Computed values

the reaction Rh(C2H4)2(acac)* → Rh(C2H4)(acac)* + C2H4* on Rh(111) precovered with 10.2 O per nm² (1.57 nm² cell, acac: acetylacetonate) was studied in rev-vdW-DF2, where its Rh-C distance in the transition state (breaking bond) equals 4.15 Å, its magnitude of the transition state's imaginary frequency (rigid slab) equals 58 cm-1, its net Bader charge on the adsorbate in the transition state equals 0.74 e and its zero-point correction to the forward barrier equals -0.13 eV.